Computed values

Ca5RhPd4 (110) surface [P4/mmm], 5.0 Å film / r²SCAN+SOC / density of electronic states g(E) within roughly 0.2 eV on either side of the Fermi level: 0.431 states/eV per atom
NiTa2Se6 [C2/m], sheet, 2 layers / r²SCAN+D3(BJ) / density of electronic states g(E) within roughly 0.2 eV on either side of the Fermi level: 0.167 states/eV per atom
Ir2MnTe6 [C2/m], (010) surface, 5.9 Å film / r²SCAN / density of electronic states g(E) within roughly 0.2 eV on either side of the Fermi level: 0.364 states/eV per atom / spin polarisation near the Fermi level: 16.90 % / largest atomic spin magnetic moment: 4.178 μB
AuCuNi3Sn2 (010) surface [Cm], 5.9 Å film / r²SCAN / density of electronic states g(E) within roughly 0.2 eV on either side of the Fermi level: 0.682 states/eV per atom
SrMgAg2Zn2 (10-10) surface [P-3m1], 11.7 Å film / GGA-PBEsol (remark: doubtful) / density of electronic states g(E) within roughly 0.2 eV on either side of the Fermi level: 0.442 states/eV per atom
KNi2Sb2P2 [Immm] / r²SCAN / density of electronic states g(E) within roughly 0.2 eV on either side of the Fermi level: 0.409 states/eV per atom
BaCa6 [R-3] / MS-PBEl / density of electronic states g(E) within roughly 0.2 eV on either side of the Fermi level: 1.391 states/eV per atom
Fe2PdNi (100) surface [I4/mmm], 9.0 Å film / GGA-PBEsol / density of electronic states g(E) within roughly 0.2 eV on either side of the Fermi level: 0.832 states/eV per atom / spin polarisation near the Fermi level: -63.49 % / largest atomic spin magnetic moment: 3.039 μB